DFT results

BiAlSe3 [P21/c] by HSE06+D3 -> formation energy per atom -0.63 eV per atom
Mn5Co6Al [Cmmm], (132) surface by r2SCAN -> surface formation energy 2.42 J m⁻²
Th4Ru7Ge6 [No. 229] by r2SCAN -> mean atomic volume 18.2 Å³ per atom
Sr2ZnS3 [Pnma] by DD-r2SCANH with spin-orbit coupling -> calculated VBM–CBM gap 4.03 eV